Computed values

Q: What does DFT-r2SCAN give for a Ga atom (neighbours O at 1.87, 1.93, 1.98 and 2.02 Å; H at 1.79 Å; nearest metal Ga at 2.83 Å; 1.74 Å from the defect) at an O vacancy holding one H (charge 0; as H on metal; the missing O was bonded to 3 Ga; nearest metals Ga at 1.7 Å, Ga at 1.7 Å, Ga at 2.0 Å, Ga at 3.3 Å and Zn at 3.4 Å) in amorphous GaZnO_x (Ga/Zn = 2/1) (remark: not checked against measurements; a learned potential made the glass; this method's Ga and In couplings were 30 to 70% too small in two measured radicals; the isotropic part lacks core polarization; this form is never the stable one in HSE06)?
A: The Ga-69 isotropic HFCC is 100 MHz, the smallest-magnitude principal component of the ⁶⁹Ga HFC tensor is 85.0 MHz, the principal ⁶⁹Ga hyperfine coupling constant of intermediate magnitude is 87.0 MHz and the principal value of A(⁶⁹Ga) with the largest magnitude is 128 MHz.

Task: estimate the rev-vdW-DF2//r2SCAN+rVV10 result for HfCl4 adsorbed on a full inhibitor layer of butanethiol (bound by BuSH + OH* → C4H9S* + H2O; 5.2 per nm²), less one molecule per cell, on amorphous InGaZnO$_4$ with 6.9 OH/nm² (1.16 nm² of surface per supercell) (remark: not checked against measurements; includes a rearrangement of the surface; one patch of a glass that a learned potential made; the slab has a lower form).
Answer: ΔE$_{ads}$ for the molecularly adsorbed state (negative = stable) -0.65 eV

Q: What does PBE0-D3(BJ)/SMD//B3LYP-D4 with no outer waters give for the aqueous equilibrium [SiO(OH)3]⁻ + C6H6O2 ⇌ [Si(C6H4O2)(OH)3]⁻ + H2O (ligand, in any protonation state: catecholate) (remark: not checked against measurements, and ωB97M-V/SMD's mean absolute error on binding constants is 8.1 log units)?
A: The log10(K$_{eq}$) at T = 25 °C is 6.0.

Task: estimate the ωB97M-V//PBE0-D3(BJ) result for the gas-phase reaction TiBr3 → TiBr2 + Br (remark: unsure, as CCSD(T) disagrees).
Answer: BDE_298 342.2 kJ/mol, Gibbs free energy of reaction at 298 K and 1 bar 303 kJ/mol, Gibbs free energy of reaction at 500 K and 1 bar 275 kJ/mol and Gibbs free energy of reaction at 700 K and 1 bar 248 kJ/mol